DFT results

When Rb2K2CdP2 in R-3m is calculated with DFT (PBEsol), the bulk modulus is 16 GPa.

We ran DFT (PBEsol) on ordered Zr0.5Ti0.5Si in Amm2, no. 38 and found that its bulk modulus is 151 GPa.

We ran DFT (PBEsol) on SnInAg in Ima2, no. 46 and found that its bulk modulus is 67 GPa.

When Ga4Se3S in P63mc is calculated with HSE06+D3(BJ), the bulk modulus is 38 GPa.

When AuTiZr2N in P4/mmm, no. 123 is calculated with DFT (PBEsol), the bulk modulus is 180 GPa.

When CsMg4PAs2 in P4/mmm is calculated with optPBE-vdW, the bulk modulus is 30 GPa.

When ZnPt2Rh in Cmmm, no. 65 is calculated with DFT-LDA, the bulk modulus is 268 GPa.

We ran DFT (PBEsol) on Sn3Co6Ti2Zr in Immm, no. 71 and found that its bulk modulus is 181 GPa.

We ran hybrid DFT (HSE06) on LiAu2Si in Fm-3m and found that its bulk modulus is 103 GPa.

We ran PET-OMat-S (machine-learned potential) on SnPd2Mg2Sr2Ge3 in C2, no. 5 and found that its bulk modulus is 58 GPa.

When Zn3FeTe4 in P-42m, no. 111 is calculated with PET-OMat-S (machine-learned potential), the bulk modulus is 45 GPa.

We ran DFT (PBEsol) on Nb2TiCN2 in P3m1, no. 156 and found that its bulk modulus is 293 GPa.

When SnZn2GeN4 in Pc, no. 7 is calculated with PET-MAD-S 1.6 (machine-learned potential), the bulk modulus is 161 GPa.

We ran rVV10 on Hg2PbSrO2S2 in P3m1, no. 156 and found that its bulk modulus is 60 GPa.

We ran DFT (PBEsol) on RuY2Si in P4/mmm, no. 123 and found that its bulk modulus is 101 GPa.

We ran DFT (PBEsol) on VW2Mo5 in I4/mmm and found that its bulk modulus is 281 GPa.

When MoMgSrBaO6 in F-43m, no. 216 is calculated with hybrid DFT (HSE06), the bulk modulus is 137 GPa.

We ran PET-OMAD-S (machine-learned potential) on Zn2AuBa in R-3m, no. 166 and found that its bulk modulus is 50 GPa.

When Cs2Mg2CuAgSe4 in C2/m is calculated with PET-OMat-S (machine-learned potential), the bulk modulus is 17 GPa.

We ran PBE0 on ZnCu2SiSSe3 in Cm, no. 8 and found that its bulk modulus is 70 GPa.

When WRuO5 in Amm2, no. 38 is calculated with DFT (PBEsol), the bulk modulus is 219 GPa.

We ran PET-MAD-S 1.6 (machine-learned potential) on Ti2HfSc6Mg3 in Cmmm, no. 65 and found that its bulk modulus is 55 GPa.

When ZnIrHfMg in F-43m, no. 216 is calculated with hybrid DFT (HSE06), the bulk modulus is 142 GPa.

We ran PET-OMAD-S (machine-learned potential) on Sn2CaS3 in I4/mmm, no. 139 and found that its bulk modulus is 58 GPa.

When Ca3CoC4 in C2/m is calculated with DFT (PBEsol), the bulk modulus is 76 GPa.

When Zn2LiNaI6 in Cm, no. 8 is calculated with DFT (PBEsol), the bulk modulus is 16 GPa.

When Sn2Sr4Si3Ge in Cm, no. 8 is calculated with PET-OMat-S (machine-learned potential), the bulk modulus is 39 GPa.

We ran SevenNet-0 (machine-learned potential) on ordered Al1.5Ga0.5Te3 in P1, no. 1 and found that its bulk modulus is 21 GPa.

We ran SevenNet-l3i5 (machine-learned potential) on WV4Ti in F-43m, no. 216 and found that its bulk modulus is 184 GPa.

When PtW in Amm2, no. 38 is calculated with MACE-MPA-0 (machine-learned potential), the bulk modulus is 304 GPa.

When Al4Cu in R-3m, no. 166 is calculated with DFT (PBEsol), the bulk modulus is 95 GPa.

When Sn4Ag in Ccce, no. 68 is calculated with SevenNet-0 (machine-learned potential), the bulk modulus is 44 GPa.